Calculated properties

rutile F2Mg [No. 136], Br-for-F substitution / G₀W₀@r2SCAN + r2SCAN relaxation energies (remark: an unsure finite-size correction; the host's gap may be too narrow; not converged with the cell's size; not checked against measurements) / transition level above valence band (+2/+1): 3.40 eV
orthorhombic Sb2Se3, Sn-for-Se substitution, on the 4c site with 3 Sb neighbours at a mean 2.87 Å / r2SCAN+rVV10 with HSE06 band edges / transition level above valence band (+4/+2): 0.59 eV / transition level below conduction band (+4/+2): 0.83 eV / transition level above valence band (+2/0): 0.59 eV / transition level below conduction band (+2/0): 0.82 eV
Te on S's site beside a vacancy of S across the layer in free-standing monolayer 2H-WS2 / HSE06 (remark: such values missed their lab check) / transition level above valence band (0/-1): 2.01 eV / transition level below conduction band (0/-1): 0.35 eV / transition level relative to the vacuum level (0/-1): -4.10 eV
adatom of vanadium on free-standing monolayer 2H-MoS2 / rev-vdW-DF2 (remark: such values missed their lab check) / transition level above valence band (+2/+1): -0.48 eV / transition level below conduction band (+2/+1): 2.21 eV / transition level relative to the vacuum level (+2/+1): -6.64 eV / transition level above valence band (+1/0): 0.68 eV / transition level below conduction band (+1/0): 1.05 eV / transition level relative to the vacuum level (+1/0): -5.48 eV
rhombohedral AlLaO3 [No. 167], Co-for-Al substitution, net spin 1 μB at charge +1 and 0 μB at charge 0 / HSE06 / transition level above valence band (+1/0): 0.96 eV / transition level below conduction band (+1/0): 4.51 eV
low quartz (O2Si), N-for-O substitution complexed with the F interstitial, net spin 0 μB at charge 0 and 1 μB at charge -1 / DD-r2SCAN / transition level above valence band (0/-1): 5.97 eV / transition level below conduction band (0/-1): 4.61 eV
bixbyite O3Sc2, Ta interstitial / DD-RSH-CAM (remark: a lower state may be missing; spin-orbit coupling matters here, and is left out; less sure for a partly filled d or f shell; a charge may not be stable; the host's gap may be too wide; this method missed its lab check) / transition level above valence band (+4/+3): 4.15 eV / transition level below conduction band (+4/+3): 3.13 eV / transition level above valence band (+3/+2): 4.33 eV / transition level below conduction band (+3/+2): 2.94 eV
β-Ga2O3, N-for-O substitution complexed with the H interstitial, on the O site with 3 Ga neighbours at a mean 1.87 Å, net spin 1 μB at charge +1 and 0 μB at charge 0, in a metastable form at charge +1 / DD-r2SCAN (remark: one charge is never the lowest (negative U)) / transition level above valence band (+1/0): 1.12 eV / transition level below conduction band (+1/0): 4.43 eV
MgSe4Zn3 [No. 215], Ru-for-Zn substitution, an ordered alloy / G₀W₀@r2SCAN + r2SCAN relaxation energies (remark: less sure for a partly filled d or f shell; the host's gap may be too narrow; not converged with the cell's size; not checked against measurements) / transition level above valence band (+2/+1): 0.78 eV
ferroelectric LiO3Ta, Br-for-O substitution / r2SCAN with HSE06 band edges (remark: an unsure finite-size correction; the host's gap is unsure; this method missed its lab check) / transition level above valence band (+5/+3): 1.21 eV / transition level below conduction band (+5/+3): 4.23 eV
OZn, N-for-O substitution complexed with a vacant Zn site, net spin 1 μB at charge 0 and 2 μB at charge -1, in a metastable form at charge 0 / DD-r2SCAN (remark: one charge is never the lowest (negative U); may be a broken-symmetry spin state) / transition level above valence band (0/-1): 1.24 eV / transition level below conduction band (0/-1): 2.11 eV
zinc-blende CdTe [F-43m], Nb on Cd's site / DD-RSH-CAM (remark: spin-orbit coupling matters here, and is left out; less sure for a partly filled d or f shell; a charge may not be stable) / transition level above valence band (+2/+1): 0.09 eV / transition level below conduction band (+2/+1): 1.87 eV
monoclinic O2Zr, N-for-O substitution complexed with a Si-for-Zr substitution, in its lowest form at each charge / HSE06 (remark: not checked against measurements) / transition level above valence band (+3/+2): 2.23 eV / pressure coefficient of the transition level's height above the valence band (+3/+2): 28 meV/GPa / pressure coefficient of the transition level's depth below the conduction band (+3/+2): -31 meV/GPa
α-GeSe [No. 62], Gd-for-Ge substitution / r2SCAN+rVV10 with HSE06 band edges + a hydrogenic model with r2SCAN's band mass (remark: this method missed its lab check; 4f levels left out) / transition level above valence band (+1/0): 1.35 eV / transition level below conduction band (+1/0): 0.01 eV
an extra Ag atom in amorphous SiO2 with one OH group to six Si, mean over cells' lowest sites / HSE06 on r2SCAN geometries (remark: not checked against measurements; the glass is a bond-switching model) / transition level above valence band (+1/-1): 5.23 eV
Si2CN4 [Aea2], Pd on Si's site / r2SCAN with HSE06 band edges (remark: less sure for a partly filled d or f shell; the host's gap may be too narrow) / transition level above valence band (+1/0): 0.74 eV / transition level below conduction band (+1/0): 5.04 eV / transition level above valence band (0/-1): 1.85 eV / transition level below conduction band (0/-1): 3.92 eV / transition level above valence band (-1/-2): 3.27 eV / transition level below conduction band (-1/-2): 2.50 eV